| compound | space group | case | theory | remark | result |
|---|---|---|---|---|---|
| As1 La1 Rh1 | I4<sub>1</sub>md | - | r2SCAN meta-GGA | - | near-Fermi-level density of states (DOS, window half-width ≈ 0.4 eV) 0.545 states/eV per atom |
| Au1 Cu1 Ni4 Sn2 | R-3m | substitutional Fe impurity at the Ni site (Fe<sub>Ni</sub>) (next to 1 Au, 3 Cu, 6 Ni and 4 Sn), 6.25% Fe doping | DFT (PBEsol) | - | near-Fermi-level density of states (DOS, window half-width ≈ 0.4 eV) 0.589 states/eV per atom; degree of spin polarisation around E<sub>F</sub> -11.54 %; total magnetization of the cell 2.334 Bohr magnetons; largest single-site spin moment (m<sub>max</sub>) 2.019 Bohr magnetons |
| SrFe4Sb12 | Im-3 | Ru substituting for Fe, 12.5% Ru | revPBE | doubtful | near-Fermi-level density of states (DOS, window half-width ≈ 0.4 eV) 0.493 states/eV per atom; degree of spin polarisation around E<sub>F</sub> -70.93 % |
| Si3CGe2 | P3m1 | neutral C-on-Ge antisite (site 1 of 2), 24-atom cell | DFT (PBEsol) | - | near-Fermi-level density of states (DOS, window half-width ≈ 0.4 eV) 0.136 states/eV per atom |
| NbWSe4 | P-3m1 | Ta substituting for W, 1 in 6 | r²SCAN+rVV10 | - | near-Fermi-level density of states (DOS, window half-width ≈ 0.4 eV) 0.478 states/eV per atom |
| ordered Hf<sub>0.125</sub>Ti<sub>0.875</sub>Si | Pm | - | r2SCAN meta-GGA | - | near-Fermi-level density of states (DOS, window half-width ≈ 0.4 eV) 0.361 states/eV per atom |
| hexagonal HfB<sub>2</sub> | - | - | DFT (PBE) | - | near-Fermi-level density of states (DOS, window half-width ≈ 0.4 eV) 0.090 states/eV per atom; unscreened plasma energy averaged over polarisation directions 4.708 eV; in-plane Drude plasma frequency 4.770 eV; c-axis Drude plasma frequency 4.581 eV; orientation-averaged ρλ product 21.59 10⁻¹⁶ Ω m²; basal-plane ρλ 21.09 10⁻¹⁶ Ω m² |
| Cr2 Tl1 | I4/mmm | neutral Tl vacancy defect (Vac<sub>Tl</sub>), supercell of 27 atoms | DFT (PBE) | - | near-Fermi-level density of states (DOS, window half-width ≈ 0.4 eV) 0.938 states/eV per atom |
| B6 Y1 | Pm-3m | neutral Y vacancy defect (Vac<sub>Y</sub>), supercell of 28 atoms | DFT (PBE) | - | near-Fermi-level density of states (DOS, window half-width ≈ 0.4 eV) 0.061 states/eV per atom |
| 4H hexagonal Ag | - | substitutional Pt (Pt<sub>Ag</sub>) (site 2 of 2), 2.78% Pt doping | r2SCAN meta-GGA | - | near-Fermi-level density of states (DOS, window half-width ≈ 0.4 eV) 0.254 states/eV per atom |
| C1 Sn1 | Pnnm | - | DFT (PBEsol) | - | near-Fermi-level density of states (DOS, window half-width ≈ 0.4 eV) 0.109 states/eV per atom |
| Zr2S3Te | P3m1 | I substituting for S (site 1 of 3), under +3% of biaxial strain in the (0001) plane (on the ordered crystal's own axes), 1 in 12 | r2SCAN meta-GGA | doubtful: the average over energy may be far from the value at the Fermi level itself, and can even change the other way | near-Fermi-level density of states (DOS, window half-width ≈ 0.4 eV) 0.360 states/eV per atom |
| As2 Hf1 Mo1 | Imm2 | neutral interstitial O atom (O<sub>i</sub>), supercell of 36 atoms | WC | - | near-Fermi-level density of states (DOS, window half-width ≈ 0.4 eV) 0.280 states/eV per atom |
| CoPt2NiAl4 | Amm2 | under +1.5% of biaxial strain in the (001) plane (on the ordered crystal's own axes) | r2SCAN meta-GGA | doubtful: a missing or small moment may come from starting with too little spin, or none | near-Fermi-level density of states (DOS, window half-width ≈ 0.4 eV) 0.465 states/eV per atom |
| Si2CSn | Cm | - | DFT (PBEsol) | - | near-Fermi-level density of states (DOS, window half-width ≈ 0.4 eV) 0.247 states/eV per atom |
| hcp Al(10-10) slab | - | 9.8 Å thin film | DFT (PBE) | - | near-Fermi-level density of states (DOS, window half-width ≈ 0.4 eV) 0.468 states/eV per atom |
| Si2 V1 | P3<sub>1</sub>12 | neutral vanadium-on-Si antisite defect, supercell of 27 atoms | r2SCAN meta-GGA | - | near-Fermi-level density of states (DOS, window half-width ≈ 0.4 eV) 0.448 states/eV per atom |
| C1 N3 Ti2 Zr2 | R3m | - | DFT-LDA | - | near-Fermi-level density of states (DOS, window half-width ≈ 0.4 eV) 0.349 states/eV per atom |
| C6 Nb3 Ta1 V2 | C2/m | - | vdW-DF-C09 | - | near-Fermi-level density of states (DOS, window half-width ≈ 0.4 eV) 0.423 states/eV per atom |
| pyrite-type PdAs<sub>2</sub> | - | - | r2SCAN meta-GGA | - | near-Fermi-level density of states (DOS, window half-width ≈ 0.4 eV) 0.210 states/eV per atom |
| Pt1 Se1 | P4<sub>2</sub>/mmc | - | optB88-vdW | - | near-Fermi-level density of states (DOS, window half-width ≈ 0.4 eV) 0.342 states/eV per atom |
| Nb1 Re1 Si1 | P31m | neutral Re vacancy defect (Vac<sub>Re</sub>), supercell of 27 atoms | DFT (PBEsol) | - | near-Fermi-level density of states (DOS, window half-width ≈ 0.4 eV) 0.483 states/eV per atom |
| Cr2 N5 Ti3 | R-3m | substitutional C impurity at the N site (C<sub>N</sub>) (next to 6 Ti), 20% C doping | DFT (PBEsol) | not the ground state | near-Fermi-level density of states (DOS, window half-width ≈ 0.4 eV) 0.471 states/eV per atom; degree of spin polarisation around E<sub>F</sub> 26.12 %; total magnetization of the cell 4.903 Bohr magnetons; largest single-site spin moment (m<sub>max</sub>) 2.472 Bohr magnetons |
| Ge4 Pb3 Sn1 | Amm2 | - | r2SCAN meta-GGA | - | near-Fermi-level density of states (DOS, window half-width ≈ 0.4 eV) 0.121 states/eV per atom; maximum phonon frequency at Γ (simulation cell) 211.5 1/cm |